Simulation summary

| compound | space group | case | method | remark | result |
|---|---|---|---|---|---|
| interstitial O in a non-crystalline In-Ga-Zn mixed oxide (In:Ga:Zn = 2:1:1 by moles of metal) | - | at a site where it rests at charge 0 as a peroxide ion, with O bonded to Zn at 2.09 Å, Zn at 2.13 Å, In at 2.36 Å, and O bonded to Ga at 1.95 Å, Zn at 2.08 Å, In at 2.36 Å, Fermi level at the conduction band minimum, against ½O2 | r²SCAN | a learned potential made the glass; not checked against measurements, and a related check on crystals missed; one site in one model | formation energy in charge state 0 0.81 eV |
| free-standing (100) slab of polar orthorhombic (Pca21) HfO2 with 7 cation layers | - | polar axis c, bare | one-shot HSE06 on r2SCAN+rVV10 orbitals and geometries | not checked against measurements; the k-mesh can miss a band edge | electron affinity (EA) based on the bulk conduction band edge, averaged over the top and bottom surfaces 2.56 eV |
| Zn on Sn's site in free-standing monolayer SnS (puckered) | - | - | r2SCAN+rVV10 + SOC | an unsure charge correction; such values missed their lab check | (0/+2) level relative to the valence band maximum -0.20 eV; (0/+2) level's depth below the conduction band minimum 1.98 eV; (+2/0) transition level referenced to vacuum -5.16 eV |
| Ru | P63/mmc, no. 194 | N bound to a monovacancy, vacancies in equilibrium, under 1 bar each of NH3 and H2, if no compound forms | RPBE on rescaled r2SCAN geometries | not checked against measurements | log10 of the nitrogen solubility (atoms per host atom) at 100 °C -53.4; log10 of the nitrogen solubility (atoms per host atom) at 400 °C -28.9; log10 of the nitrogen solubility (atoms per host atom) at 800 °C -17.3 |